Computed values

According to DFT-HSE06, a V_O–N complex near the a-Al2O3/bixbyite In2O3(001) interface (4.7 Å from interface 1, on the bixbyite In2O3 side) (remark: one site in one model; a metastable level; the defect moves or rebonds away from this site; includes a wider rearrangement of the stack; this method missed its lab check) has a transition level above valence band of bixbyite In2O3 (+4/+3) of 1.67 eV.